compound; space group; method; mean atoms-in-molecules (AIM) charge on Ba [e]; mean atoms-in-molecules (AIM) charge on Th [e]; mean atoms-in-molecules (AIM) charge on P [e]; mean atoms-in-molecules (AIM) charge on O [e]
monoclinic BaThP2O8; No. 5; r2SCAN; 1.71; 2.93; 3.86; -1.55